- mercurous azide (P21/c, monoclinic): r²SCAN+rVV10 effective electron mass in the b direction 1.2 m0, effective electron mass at 14° to the [101] direction 1.6 m0, effective electron mass at 19° to the [10−1] direction 3.6 m0